Simulation summary

At the DFT (r2SCAN) level, the Mössbauer hyperfine parameters of 193Ir in orthorhombic NiRuIr in Ama2, No. 40 shows an Ir Mössbauer shift δ (w.r.t. Ir metal) of 0.88 mm/s.